crystal & space group & system & functional & bulk modulus [GPa] & experiment \\
\hline
B2 YZn & - & - & GGA-PBEsol & 67 & bulk modulus = 62 GPa \\
CoPd5Si3 & I-4m2 & - & GGA-PBEsol & 187 & - \\
Cu5Ni2Pt & I4/mmm & - & HSE & 166 & - \\
Cd7MgSeTe7 & Pmm2 & - & SevenNet-0 (machine-learned potential) & 35 & - \\
Mg2O6ScV & R3 & - & SevenNet-l3i5 (machine-learned potential) & 134 & - \\
Al5Co4Ta & P4/mmm & - & MACE-MPA-0 (machine-learned potential) & 188 & - \\
Pb2Po2S3Sc2 & P-3m1 & - & r2SCAN+rVV10 & 38 & - \\
Co2CuZr2 & C2/c & - & PET-OMat-S (machine-learned potential) & 139 & - \\
Mg6SSe4Te & P3m1 & - & MACE-MPA-0 (machine-learned potential) & 46 & - \\
Ni3Tl2Se2 & R-3m & - & PET-OMat-S (machine-learned potential) & 52 & - \\
VCrAs2 & Pmc21 & - & MACE-MPA-0 (machine-learned potential) & 92 & - \\
Ca2In & P-62m & with the lattice vectors of Sr2In & HSE12 & 12 & - \\